Calculated properties

## RhY₆O₁₂ [R-3, #148]
r2SCAN shifted to the HSE06 gap results
ordinary index no at 589 nm (E ⊥ c): 2.90
c-axis refractive index at 589 nm: 2.22

## GaLi₃K₂O₄ [P2₁/c, #14]
r2SCAN shifted to the HSE06 gap results
refractive index (589 nm, 31° from c): 1.68
n (λ = 589 nm, E at 52° to a): 1.69
refractive index at 589 nm for light polarized along b: 1.69

## Nd3MoO7 [P212121]
r2SCAN+U shifted to the HSE06 gap results
refractive index at 589 nm for light polarized along a: 2.29
refractive index at 589 nm for light polarized along b: 2.30
c-axis refractive index at 589 nm: 2.41

## AmNa₅O₆ [C2/m, #12]
r2SCAN shifted to the HSE06 gap + spin-orbit coupling results
n (λ = 589 nm, E at 21° to a): 1.90
refractive index at 589 nm for light polarized along b: 1.90
refractive index (589 nm, 41° from c): 1.91

## SrCuInTe3 [P21/m]
r2SCAN+rVV10 shifted to the HSE06 gap results
n (λ = 589 nm, E at 25° to a): 3.38
refractive index at 589 nm for light polarized along b: 3.47
refractive index (589 nm, 39° from c): 4.45

## C₁₀H₂₈Cl₄P₄Si [P-1, #2]
r2SCAN+rVV10 shifted to the HSE06 gap results
n(589 nm) at 29° from the b axis: 1.74
n (λ = 589 nm, E at 32° to a): 1.76
refractive index (589 nm, 29° from c): 1.78

## KHPO₃F [P2₁, #4]
r2SCAN shifted to the HSE06 gap results
n (λ = 589 nm, E at 27° to a): 1.46
refractive index at 589 nm for light polarized along b: 1.47
refractive index (589 nm, 27° from c): 1.49

## SrTiP₂O₈ [C2/c, #15]
r2SCAN shifted to the HSE06 gap results
n (λ = 589 nm, E at 52° to a): 1.79
refractive index at 589 nm for light polarized along b: 1.80
refractive index (589 nm, 25° from c): 1.87

## C13H15ClN2O [P21]
r2SCAN+rVV10 shifted to the HSE06 gap results
refractive index at 589 nm for light polarized along b: 1.59
n (λ = 589 nm, E at 25° to a): 1.97
refractive index (589 nm, 29° from c): 2.08

## Ba2GdUO6 [C2/m]
r2SCAN+U shifted to the HSE06 gap results
refractive index at 589 nm for light polarized along b: 2.03
n(589 nm) for E ⊥ bc: 2.03
c-axis refractive index at 589 nm: 2.05

## ScLi₂RbBr₆ [R-3, #148]
r2SCAN+rVV10 shifted to the HSE06 gap results
ordinary index no at 589 nm (E ⊥ c): 1.78
c-axis refractive index at 589 nm: 1.76

## TiCr₂O₅ [Cmcm, #63]
r2SCAN+U shifted to the HSE06 gap results
refractive index at 589 nm for light polarized along a: 2.27
refractive index at 589 nm for light polarized along b: 2.30
c-axis refractive index at 589 nm: 2.35

## RbCs₂Sb₂Br₉ [P-3m1, #164]
r2SCAN+rVV10 shifted to the HSE06 gap results
ordinary index no at 589 nm (E ⊥ c): 2.44
c-axis refractive index at 589 nm: 2.46

## La2NiGaSe5 [Cmc21]
r2SCAN shifted to the HSE06 gap results
refractive index at 589 nm for light polarized along a: 3.17
refractive index at 589 nm for light polarized along b: 3.13
c-axis refractive index at 589 nm: 3.32

## Ga₃O₇As [R3m, #160]
r2SCAN shifted to the HSE06 gap results
ordinary index no at 589 nm (E ⊥ c): 1.83
c-axis refractive index at 589 nm: 1.81

## BaGeP₂ [I-42d, #122]
r2SCAN+rVV10 shifted to the HSE06 gap results
ordinary index no at 589 nm (E ⊥ c): 3.80
c-axis refractive index at 589 nm: 3.45

## Zn₂BiCsCl₈ [R-3, #148]
r2SCAN+rVV10 shifted to the HSE06 gap results
ordinary index no at 589 nm (E ⊥ c): 1.92
c-axis refractive index at 589 nm: 1.94

## C₁₁H₁₄N₄ [P-1, #2]
r2SCAN+rVV10 shifted to the HSE06 gap results
n(589 nm) at 57° from the b axis: 1.67
refractive index (589 nm, 23° from c): 1.81
n (λ = 589 nm, E at 30° to a): 1.91

## HfIn₂Br₆ [R-3, #148]
r2SCAN+rVV10 shifted to the HSE06 gap results
ordinary index no at 589 nm (E ⊥ c): 2.35
c-axis refractive index at 589 nm: 2.27

## MgRbCs₂F₅ [Immm, #71]
r2SCAN shifted to the HSE06 gap results
refractive index at 589 nm for light polarized along a: 1.52
refractive index at 589 nm for light polarized along b: 1.50
c-axis refractive index at 589 nm: 1.50

## C₅H₆O₆U [P2₁/c, #14]
r2SCAN+rVV10 shifted to the HSE06 gap results
refractive index (589 nm, 37° from c): 1.70
n (λ = 589 nm, E at 38° to a): 1.72
refractive index at 589 nm for light polarized along b: 1.75

## HfHo₃Rb₃S₈ [R-3m, #166]
r2SCAN+rVV10 shifted to the HSE06 gap results
ordinary index no at 589 nm (E ⊥ c): 2.36
c-axis refractive index at 589 nm: 2.19

## FeCoSbO₆ [P-31c, #163]
r2SCAN+U shifted to the HSE06 gap results
ordinary index no at 589 nm (E ⊥ c): 2.98
c-axis refractive index at 589 nm: 2.92

## TlYBi2O6 [R3]
r2SCAN shifted to the HSE06 gap results
ordinary index no at 589 nm (E ⊥ c): 2.42
c-axis refractive index at 589 nm: 2.31

## Ba2CaTc2N6 [C2/m]
r2SCAN shifted to the HSE06 gap results
refractive index (589 nm, 14° from c): 2.26
refractive index at 589 nm for light polarized along b: 2.68
n (λ = 589 nm, E at 18° to a): 2.69

## C16H13FO2S [P-1]
r2SCAN+rVV10 shifted to the HSE06 gap results
n (λ = 589 nm, E at 22° to a): 1.60
n(589 nm) at 35° from the b axis: 1.94
refractive index (589 nm, 23° from c): 2.26

## CoTlSbF₆ [P3, #143]
r2SCAN+U shifted to the HSE06 gap results
ordinary index no at 589 nm (E ⊥ c): 1.73
c-axis refractive index at 589 nm: 1.67

## CaSrCs₂As₂ [P-4m2, #115]
r2SCAN+rVV10 shifted to the HSE06 gap results
ordinary index no at 589 nm (E ⊥ c): 2.76
c-axis refractive index at 589 nm: 2.79

## copper(I) tetrafluoroborate [P2₁/c, #14]
r2SCAN shifted to the HSE06 gap results
n(589 nm) nearly ⊥ bc: 1.46
refractive index at 589 nm for light polarized along b: 1.47
refractive index (589 nm, 7° from c): 1.64

## BaMgMnTe3 [Cmcm]
r2SCAN+rVV10 shifted to the HSE06 gap results
refractive index at 589 nm for light polarized along a: 2.96
refractive index at 589 nm for light polarized along b: 2.90
c-axis refractive index at 589 nm: 3.04

## Cu₂YbLa₃O₈ [P4mm, #99]
r2SCAN shifted to the HSE06 gap results
ordinary index no at 589 nm (E ⊥ c): 2.63
c-axis refractive index at 589 nm: 2.04

## lead titanate [C2/m, #12]
r2SCAN+rVV10 shifted to the HSE06 gap results
refractive index at 589 nm for light polarized nearly perpendicular to the ab plane: 2.27
refractive index at 589 nm for light polarized along b: 2.32
n (λ = 589 nm, E at 8° to a): 2.42
observed: PbTiO3 (P4mm): refractive index = 2.5637 (at 1152 nm, in the basal plane, 298 K)